| Formula | Symmetry | Case | Method | Remark | Isotropic ³¹P hyperfine coupling constant [MHz] | ³¹P anisotropic hyperfine coupling constant b (A∥ = a + 2b) [MHz] |
|---|---|---|---|---|---|---|
| alpha-quartz SiO2 | P3_221 | P–As defect pair (P_Si–As_Si), charge -1, spin 1/2, about C1 symmetry, nucleus: P with 4 O at 1.45 to 1.57 Å, part of the defect, 3.87 Å from the atom with the most spin | PBEsol on HSE06 geometries | this charge is never the stable one; the isotropic part lacks core polarization; in a test radical the isotropic part was over 25% off the all-electron value | 30.2 | 2.62 |
| zinc blende InP | - | phosphorus–indium divacancy (V_P–V_In), charge +1, spin 1/2, about Cs symmetry, nucleus: P with 3 In at 2.51 to 2.53 Å, 3.98 Å from the atom with the most spin, mean of 2 alike | PBEsol on HSE06 geometries | the isotropic part lacks core polarization; in a test radical the isotropic part was over 25% off the all-electron value | 69.7 | 12.5 |
| cubic GaP | - | Ga self-interstitial (Ga_i), charge 0, spin 1/2, about Cs symmetry, nucleus: P with 4 Ga at 2.33 to 2.36 Å, 5.16 Å from the atom with the most spin | PBEsol on HSE06 geometries | this charge is never the stable one; the state is in doubt; the isotropic part lacks core polarization; in a test radical the isotropic part was over 25% off the all-electron value | 54.5 | 3.55 |
| 4H-SiC | P6_3mc | vacancy–P defect pair (V_Si–P_Si), 4H polytype, charge -2, spin 1/2, on the hexagonal site of Si and the quasi-cubic site of Si, about C1 symmetry, nucleus: P with 4 C at 1.70 to 1.85 Å, part of the defect, 3.73 Å from the atom with the most spin | PBEsol on HSE06 geometries | the isotropic part lacks core polarization; in a test radical the isotropic part was over 25% off the all-electron value | -3.28 | 0.37 |
| beta-Si3N4 | - | P–B defect pair (P_Si–B_Si), charge +1, spin 1/2, about C1 symmetry, nucleus: P with 4 N at 1.65 to 1.67 Å, part of the defect, 4.1 Å from the atom with the most spin | HSE | the isotropic part lacks core polarization | -4.17 | 0.35 |
| wurtzite AlN | P6_3mc | P substitutional on Al (P_Al), charge -3, spin 1/2, about C1 symmetry, nucleus: P with 1 N at 1.81 Å and 3 Al at 2.43 to 2.55 Å, part of the defect and with the most spin | HSE | this charge is never the stable one; the isotropic part lacks core polarization | 396 | 216 |
| sinoite (Si2N2O) | - | P substitutional on Si (P_Si), charge 0, spin 1/2, about C1 symmetry, nucleus: P with 1 O at 1.69 Å and 3 N at 1.70 to 1.81 Å, part of the defect and with the most spin | HSE | this charge is never the stable one; the isotropic part lacks core polarization | 3189 | 124 |